Q: What does DFT-PBE give for the (10-10) surface of CoZn (P6/mmm) (11.3 Å film)?
A: The DOS near EF (about ±0.2 eV) is 0.843 states/eV per atom, the degree of spin polarisation around EF is -64.49 % and the largest local magnetic moment (spin contribution) is 1.512 Bohr magnetons.

Q: What does r2SCAN+rVV10 give for BiTeCl (P6_3mc, No. 186)?
A: The mean atomic volume is 33 A^3/atom.

Q: What does HSE06@PBE give for a (11-20)-oriented surface of MgBe3O4 (P3m1, No. 156) (slab thickness = 4.3 Å)?
A: The calculated minimum vertical band gap is 5.345 eV.

Q: What does DFT-PBEsol give for CdGeP2 chalcopyrite?
A: The calculated minimum vertical band gap is 0.802 eV.
Experimentally, it has a band gap of 1.8 eV (0 K).

Task: estimate the DFT-PBEsol result for Mg substituting for Li (Mg_Li) in gamma-LiAlO2 (x_Mg = 25%).
Answer: lattice parameter along the a axis 5.278 angstrom, c lattice constant 6.364 angstrom, average bond length at the dopant site (4 nearest neighbors) 2.038 angstrom and volume change per atom 5.954 %

Task: estimate the DFT-PBEsol result for a (11-20)-oriented surface of Bh CoPt (slab thickness = 8.0 Å).
Answer: γ_surf 2.5 J/m²

Task: estimate the DFT-PBE result for a (11-20)-oriented surface of Cd2HgSeTe2 (P3m1, No. 156) (slab thickness = 6.7 Å).
Answer: calculated minimum vertical band gap 1.195 eV

Q: What does DFT-PBEsol give for the (10-10) surface of NiZnSn2 (P-3m1) (10.8 Å film)?
A: The DOS near EF (about ±0.2 eV) is 0.445 states/eV per atom.

Task: estimate the DFT-PBE result for VWN2 (P-6m2).
Answer: mean atomic volume 10 A^3/atom

Task: estimate the HSE06@PBE result for a sheet of Sn2SSe (Amm2) (3 layers) (remark: doubtful).
Answer: calculated minimum vertical band gap 1.120 eV

Task: estimate the PET-OMAD-S (machine-learned potential) result for the (11-20) surface of 2H-CuScO2 (P63/mmc) (8.1 Å film).
Answer: γ_surf 1.1 J/m²

Task: estimate the DFT-PBE result for a (11-20)-oriented surface of GaAlO3 (R-3, No. 148) (slab thickness = 4.9 Å).
Answer: E_vac − E_VBM 6.7 eV

Q: What does DFT-PBE give for Bi substituting for Te in AgAlTe2 (R-3m) (1 in 14)?
A: The DOS near EF (about ±0.4 eV) is 0.372 states/eV per atom.

Q: What does PBE0 give for a neutral P-on-As antisite defect (P_As) in In2Ga2P3As (R3m, No. 160) (32-site supercell)?
A: The calculated largest spacing between adjacent energy levels near the Fermi level is 1.808 eV and the calculated energy gap between occupied and unoccupied states is 1.808 eV.

Q: What does DFT (LDA) give for a sheet of 3R-MoS2 (R3m) (1 layer)?
A: The cleavage energy Ecl is 0.4 J/m².

Q: What does PET-OMat-S (machine-learned potential) give for the (10-10) surface of Ga3ScAl2N6 (P31m) (4.9 Å film)?
A: The γ_surf is 1.9 J/m².

Task: estimate the revPBE result for Cu substituting for Zn in CdZnS2 (R3m) (1 in 7) (remark: doubtful: the moment doesn't fit the electron count, so bands are partly filled on this k-mesh).
Answer: calculated largest spacing between adjacent energy levels near the Fermi level 1.627 eV and calculated energy gap between occupied and unoccupied states 0.000 eV

Q: What does r2SCAN+D3(BJ) give for P substituting for Te (P_Te) in Hf2SSe2Te (P3m1, No. 156) (1 of 4 replaced) (remark: doubtful)?
A: The DOS near EF (about ±0.4 eV) is 0.127 states/eV per atom.

Q: What does DFT-r2SCAN give for chalcopyrite LiInTe2 (remark: doubtful: it includes the strain energy of another functional's geometry)?
A: The heat of formation is -0.8 eV/atom.

Q: What does PBE+D3(BJ) give for a (11-20)-oriented surface of Li2SnN2 (P-3m1, No. 164) (slab thickness = 9.8 Å)?
A: The electron affinity is 3.5 eV.

Q: What does PET-OMAD-S (machine-learned potential) give for a (11-20)-oriented surface of PbSnO2 (R3m, No. 160) (slab thickness = 3.8 Å)?
A: The γ_surf is -0.1 J/m².

Q: What does DFT-PBEsol give for a (001)-oriented surface of Al4SiO8 (C2/m, No. 12) (slab thickness = 22.1 Å)?
A: The mean nearest-neighbor separation is 1.769 angstrom, the film thickness measured between the outermost atomic centers is 21.46 angstrom and the minimum atomic pair distance r_min is 1.723 angstrom.

Task: estimate the DFT (LDA) result for a neutral native Si interstitial (Si_i) in ordered Ge0.3Si0.7 (P1, No. 1) (supercell size: 30 atoms, chemical potential limit: Ge-rich) (remark: doubtful: it includes the strain energy of another functional's geometry).
Answer: E_f 3.3 eV

Task: estimate the DFT-PBEsol result for the (100) surface of VMoCo2Si2 (Pmn21) (5.3 Å film).
Answer: DOS near EF (about ±0.2 eV) 1.148 states/eV per atom